compound; space group; system; method; remark; result
Al7N5As2; R3m, No. 160; -; mTASK; -; density of states N(E) averaged over approximately EF ± 0.4 eV 0.163 states/eV per atom
Fe2TeS6; P42/mnm; at 10 GPa; LDA; -; "density of states N(E) averaged over approximately EF ± 0.4 eV 0.713 states/eV per atom; spin polarization near EF -7.28 %; maximum atom-resolved spin moment 1.000 Bohr magnetons"
Ni6Cu5Al; Immm, No. 71; +2% uniaxial strain along [010]; PBEsol; -; "density of states N(E) averaged over approximately EF ± 0.4 eV 1.096 states/eV per atom; strain energy per atom 1.038 meV/atom; longitudinal stress in uniaxial tension (+) or compression (−) 1.641 GPa"
ordered Zr5Mo0.5W0.5; P-1, No. 2; -; PBEsol; -; density of states N(E) averaged over approximately EF ± 0.4 eV 1.323 states/eV per atom
In3NAs2; P3m1, No. 156; at 4 GPa; LDA; -; density of states N(E) averaged over approximately EF ± 0.4 eV 0.120 states/eV per atom
AgPtB; P-3m1, No. 164; -1% uniaxial strain along [11-20]; LDA; doubtful: the cells may differ in a second way, such as a distortion that only some of them made, so their differences needn't come from the stated change; density of states N(E) averaged over approximately EF ± 0.4 eV 0.344 states/eV per atom
Pd8SbP2; C2/m, No. 12; -0.75% biaxial strain in the (100) plane; r2SCAN+SOC; -; density of states N(E) averaged over approximately EF ± 0.4 eV 0.359 states/eV per atom
Ni9In2GaN3; P-3m1, No. 164; -; WC; -; density of states N(E) averaged over approximately EF ± 0.4 eV 0.483 states/eV per atom
Hf4MoS8Te2; P3m1, No. 156; -; PBEsol; -; density of states N(E) averaged over approximately EF ± 0.4 eV 0.328 states/eV per atom
Ti2Rh2Co2ZnAl; P4mm, No. 99; -; HSE03; -; "density of states N(E) averaged over approximately EF ± 0.4 eV 0.266 states/eV per atom; spin polarization near EF 43.24 %; maximum atom-resolved spin moment 1.454 Bohr magnetons"
Ti3IrNi3Si5; R3m; +1% biaxial strain in the (0001) plane; r2SCAN; -; "density of states N(E) averaged over approximately EF ± 0.4 eV 0.424 states/eV per atom; strain energy per atom 2.267 meV/atom; mean in-plane stress σ∥ (positive = tensile) 2.670 GPa"
CoPtNi2Si4; Fmm2, No. 42; I4mm order with 100% unlike pairs; optB86b-vdW; -; density of states N(E) averaged over approximately EF ± 0.4 eV 0.400 states/eV per atom